TiTaGe (space group P31m), Zr(Ti) defect, substituted fraction x = 1/9 / PBEsol / average DOS within approximately ±0.4 eV of the Fermi level: 0.751 states/eV per atom
TiNiP (space group Pnma) / SOGGA11 / average DOS within approximately ±0.4 eV of the Fermi level: 0.687 states/eV per atom
Bi2Sb2Ga2Te9 (space group C2/m), sheet, 2 layers / HSE06 / calculated bandgap: 0.5 eV
MoPt2Si3 (space group Pmc21) / LDA / average DOS within approximately ±0.4 eV of the Fermi level: 0.229 states/eV per atom
Pb6S4SeTe (space group Cm) / r²SCAN+rVV10 / unit-cell parameter a: 14.78 angstrom / unit-cell edge length b: 4.209 angstrom / lattice parameter c: 12.82 angstrom
PdPtGe (space group P63mc), V(Ge)^0 defect, 36-site supercell / HSE06 / average DOS within approximately ±0.4 eV of the Fermi level: 0.292 states/eV per atom
MoInO4 (space group Cmmm), (010)-oriented surface, 13.6 Å slab / r²SCAN+rVV10 / net spin moment: 0.2 μB per atom
HfNi2Te3 (space group C2/m), (001)-oriented surface, 14.2 Å slab / PBEsol+DMFT / long-time d-shell moment in the paramagnet (maximum over sites): 0.309 Bohr magnetons / maximum instantaneous local moment of a d shell: 1.017 Bohr magnetons / mass enhancement m*/m: 1.732